[AM05] PbO2 (No. 62), biaxially strained by +1.5% in the (010) plane, cell otherwise fixed (remark: doubtful: the average over energy may be far from the value at the Fermi level itself, and can even change the other way): DOS within ~0.4 eV of E_F = 0.572 states/eV per atom
[DFT-LDA] CaTiF6 (Fm-3m): computed electronic band gap = 4.79 eV
[HSE06 hybrid DFT] AgGaS2 (No. 156), +3% strain along the [11-20] axis, no transverse cell relaxation (remark: doubtful: the cells may differ in a second way, such as a distortion that only some of them made, so their differences needn't come from the stated change): conduction-band effective mass = 0.43 m0
[GGA-PBEsol] SrMgCoGa2 (No. 123), antiferromagnetic order between adjacent (110) planes (remark: doubtful: the average over energy may be far from the value at the Fermi level itself, and can even change the other way): DOS within ~0.4 eV of E_F = 0.587 states/eV per atom
[MACE-MPA-0 (machine-learned potential)] HfTiGe2O8 (C2/m), on the lattice of HfSnGe2O8: G_H = 98.97 GPa, Hill-averaged Young's modulus = 247.0 GPa, polycrystalline Poisson's ratio ν (Hill average) = 0.248, longitudinal wave velocity of the polycrystalline aggregate = 6.902 km/s, v_t (polycrystal) = 3.995 km/s, θ_D^el = 591.0 K
[GGA-PBEsol] Sc4IrCoPd2 (No. 166): theoretical density = 8.160 g cm⁻³, mean NN distance = 2.745 Å, a-axis length = 4.525 Å, unit-cell edge length c = 22.16 Å, mean bond length between the Pd site and its 8 nearest neighbours = 2.771 Å
[mBJ] LiAlS2 (No. 166): computed electronic band gap = 3.46 eV
[revTPSS] Mg4HgS5 (R-3m): mean atomic volume = 18.4 Å³ per atom
[r2SCAN meta-GGA] Ca2La2Pd2CuAg (No. 8): DOS within ~0.2 eV of E_F = 0.668 states/eV per atom
[r2SCAN meta-GGA] Mn2Zr2CGe2 (No. 139) (remark: doubtful): mean atomic volume = 15.6 Å³ per atom
[MEAM (force field)] Cr5Mn (Cmmm): lowest q = 0 optical phonon frequency ν_opt (minus sign if imaginary) = 103.9 cm⁻¹
[vdW-DF-C09] Mg2PbHg2Te5 (No. 160): computed lowest direct bandgap = 0.388 eV
[r2SCAN+rVV10] Zn4SbP3Br4 (No. 8): computed electronic band gap = 0.60 eV
[HSE06 hybrid DFT] CaYIr2Ga (No. 44): E_f = -0.79 eV atom⁻¹
[r2SCAN meta-GGA] Rb2VF4 (I4/mmm), spins up-up-down: computed electronic band gap = 1.76 eV
[GGA-PBEsol] LiGa3As2Se2 (No. 115): hole effective mass m_h* harmonically averaged over directions = 0.208 m0, G_H = 25.75 GPa, Hill-averaged Young's modulus = 66.01 GPa, elastic stiffness c11 = 109.2 GPa, elastic stiffness c12 = 17.34 GPa